DFT results

1. CsRbCaCl4 (I4mm): MS2 harmonic average of the effective mass of holes over crystal directions 3.091 mₑ
2. ordered Mg0.5Hg0.5S (Cm): N12 harmonic average of the effective mass of holes over crystal directions 0.499 mₑ